Compound & System & Functional & Remark & Internal electric field along the film normal (positive along the polarization) [MV/cm] \\
\hline
short-circuited Mo(110)/ZrO$_2$(001)/Mo(110) capacitor with a polar Pca2_1 film & 8 cation planes thick, bcc Mo strained to fit the film, abrupt single-domain model, polarization counted from cubic fluorite & TASK on r2SCAN+rVV10 geometries & not checked against measurements & -1.1 \\
Au(111)/wz-AlN(0001)/Au(111) heterostructure under short-circuit conditions & 8 cation planes thick, fcc Au strained to fit the film, abrupt single-domain model & RPBE on r2SCAN+rVV10 geometries & not checked against measurements; the electrode is strained by up to 6.6% & -6.1 \\
wurtzite AlN(0001) thin film sandwiched between NiAl(110) electrodes under short-circuit conditions & 8 cation planes thick, CsCl-type NiAl strained to fit the film, abrupt single-domain model & r2SCAN+rVV10 & not checked against measurements; the electrode is strained by up to 6.0% & 2.7 \\
capacitor stack at 0 V (film: wurtzite Al$_{0.67}$Sc$_{0.33}$N (0001), both electrodes: Ti-terminated TiB$_2$ (0001)) & 8 cation planes thick, ordered alloy with zigzag chains of the rarer cation, AlB2-type TiB2 strained to fit the film, abrupt single-domain model & PBEsol in Quantum ESPRESSO on r2SCAN+rVV10 geometries & not checked against measurements; the electrode is strained by up to 6.8%; sensitive to spin & 5.9 \\
shorted PbTiO$_3$-based FeCAP (P4mm phase, (001) orientation) with Pt(001) electrodes & 17 cation planes thick, ending in TiO2, fcc Pt strained to fit the film, abrupt single-domain model & RPBE on r2SCAN+rVV10 geometries & not checked against measurements; a band edge may be pinned at the Fermi level & -1.5 \\
Al(111)/wz-Al$_{0.67}$Sc$_{0.33}$N(0001)/Al(111) heterostructure under short-circuit conditions & 8 cation planes thick, ordered alloy with zigzag chains of the rarer cation, fcc Al strained to fit the film, abrupt single-domain model & TASK on r2SCAN+rVV10 geometries & not checked against measurements; an electrode reconstructed & 1.2 \\
wurtzite-type Al$_{0.67}$Sc$_{0.33}$N(0001) capacitor with Ti-terminated TiN(111) electrodes at zero bias & 8 cation planes thick, ordered alloy with zigzag chains of the rarer cation, rock-salt TiN strained to fit the film, abrupt single-domain model, with 1/3 N removed for each outermost cation at its top interface, polarized toward the top interface & RPBE on r2SCAN+rVV10 geometries & not checked against measurements; the electrode is strained by up to 5.6% & -0.2 \\
capacitor stack at 0 V (film: wurtzite AlN (0001), both electrodes: Ru (0001)) & 12 cation planes thick, hcp Ru strained to fit the film, abrupt single-domain model & PBEsol on r2SCAN+rVV10 geometries & not checked against measurements; sensitive to the k-mesh & 0.7 \\